At the r2SCAN+rVV10 level, Fe replacing Pt (Fe_Pt) (site 3 of 3) in TiVPt3Si5 (space group P3m1) (1-in-9 replacement) (remark: doubtful: it includes the strain energy of another functional's geometry) shows a ΔE_sub of 0.36 eV.
According to r2SCAN meta-GGA, Cr replacing Cu (Cr_Cu) in tetragonal SrCuO2 (1-in-8 replacement) (remark: doubtful: the cells may be in different spin or electronic states, so their differences needn't come from the stated change) has a ΔE_sub of -2.38 eV.
According to r2SCAN+SOC, Al replacing In (Al_In) in HfAuIn (space group P-6m2) (1-in-12 replacement) (remark: doubtful: it includes the strain energy of another functional's geometry) has a ΔE_sub of -0.72 eV.
At the DFT (PBEsol) level, Cl replacing O (Cl_O) (4-fold site) in perovskite GdCrO3 (1-in-24 replacement) (remark: not the ground state) shows a ΔE_sub of 4.55 eV.
According to r2SCAN meta-GGA, Pb substituting for Ga in TiCoPdGa (space group I-4m2) (1 in 8) has a ΔE_sub of 2.05 eV.
At the WC level, P replacing N (P_N) (next to 2 Al, 3 In and 1 Sc) in Sc2In3AlN6 (space group P2/m) (1-in-12 replacement) (remark: doubtful: it includes the strain energy of another functional's geometry) shows a ΔE_sub of 2.76 eV.
According to r2SCAN meta-GGA, Sn replacing Bi (Sn_Bi) in LaPd6Bi (space group P4/mmm) (1-in-4 replacement) has a ΔE_sub of -1.02 eV.
According to r2SCAN meta-GGA, Mn replacing Ti (Mn_Ti) in TiV3In2C2 (space group P3m1) (1-in-4 replacement) (remark: doubtful: it includes the strain energy of another functional's geometry) has a ΔE_sub of 1.75 eV.
At the BEEF-vdW level, Au replacing Ni (Au_Ni) (4-fold site) in Ni5B3 (space group Fmmm) (1-in-20 replacement) (remark: doubtful: it includes the strain energy of another functional's geometry) shows a ΔE_sub of 2.83 eV.
According to r2SCAN meta-GGA, Pb substituting for Al (site 2 of 3) in Al3P2As (space group Cmc21) (1 in 36) has a ΔE_sub of 2.59 eV.
At the WC level, Te replacing B (Te_B) in hexagonal HfB2 (1-in-16 replacement) (remark: doubtful: it includes the strain energy of another functional's geometry) shows a ΔE_sub of 9.68 eV.
According to BEEF-vdW, Sc replacing Zr (Sc_Zr) in Cs2Cu2ZrTe4 (space group C222) (1-in-4 replacement) (remark: doubtful: it includes the strain energy of another functional's geometry) has a ΔE_sub of 0.19 eV.
According to PET-MAD-S 1.6 (machine-learned potential), Ba replacing La (Ba_La) in LaNiO6At (space group P312) (1-in-6 replacement) has a ΔE_sub of 2.33 eV.
According to PET-OMat-S (machine-learned potential), In replacing Ga (In_Ga) in WNi6Ga (space group P4/mmm) (1-in-4 replacement) has a ΔE_sub of 0.92 eV.
At the PET-OMAD-S (machine-learned potential) level, B replacing Te (B_Te) (site 2 of 2) in ScTe (space group P6_3/mmc) (1-in-16 replacement) shows a ΔE_sub of 2.31 eV.
According to DFT (PBEsol), Bi replacing Te (Bi_Te) (6-fold site) in CsYZnTe3 (space group Cmcm) (1-in-18 replacement) has a ΔE_sub of 2.10 eV.
At the r2SCAN meta-GGA level, Zn substituting for In in In2Si2O7 (space group Fd-3m) (1 in 8) shows a ΔE_sub of 1.88 eV.
At the r2SCAN+D3(BJ) level, Se replacing S (Se_S) in 3R beta-CuCNS (1-in-8 replacement) shows a ΔE_sub of 0.69 eV.
At the r2SCAN meta-GGA level, Si replacing Ga (Si_Ga) (site 3 of 5) in In2Ga5P3Sb4 (space group P1) (1-in-15 replacement) (remark: doubtful) shows a ΔE_sub of 1.37 eV.
According to r2SCAN+rVV10+SOC, Al substituting for Sn in Pd2AuSnSb (space group P3m1) (1 in 6) (remark: doubtful: it includes the strain energy of another functional's geometry) has a ΔE_sub of -0.81 eV.
According to DFT (PBEsol), Fe replacing Ir (Fe_Ir) (site 1 of 2) in Sc4Ir3Ni (space group I4/mmm) (1-in-12 replacement) has a ΔE_sub of 1.86 eV.
At the OFR2 level, Zr substituting for Nb in SrNbIr (space group P4/nmm) (1 in 8) (remark: doubtful: it includes the strain energy of another functional's geometry) shows a ΔE_sub of -0.62 eV.
At the r2SCAN meta-GGA level, Te replacing Se (Te_Se) in Sc2CuSe (space group P2_1/m) (1-in-8 replacement) shows a ΔE_sub of 1.49 eV.
According to HSE06 hybrid DFT, Cu replacing Hf (Cu_Hf) (13-fold site) in Hf3Te2 (space group I4/mmm) (1-in-15 replacement) (remark: doubtful: it includes the strain energy of another functional's geometry) has a ΔE_sub of 1.56 eV.